We ran DFT-HSE06 on ordered Cu5Sn0.5Ge0.5 (space group C2/m) and found that its energy of formation is -0.01 eV/atom.
When α-WSnO4 (+2.25% biaxial strain in the (100) plane, other dimensions held) is calculated with DFT-r2SCAN, the energy relative to the unstrained cell is 8.615 meV/atom and the mean in-plane stress, positive in tension is 4.246 GPa.
When Li2CaTiO4 (space group I-42m) is calculated with BEEF-vdW, the volume is 11.7 Å³/atom.
When SnGe2 (space group Imm2) is calculated with r2SCAN+SOC, the volume is 26.7 Å³/atom.